crystal	space group	functional	ρ [g/cm^3]	ΔE vs. competing phases [meV atom⁻¹]	total density of states (TDOS) at EF [per eV per atom]
Sr7Ni2Pd15	P-3m1, No. 164	DFT (PBEsol)	8.55	29	0.49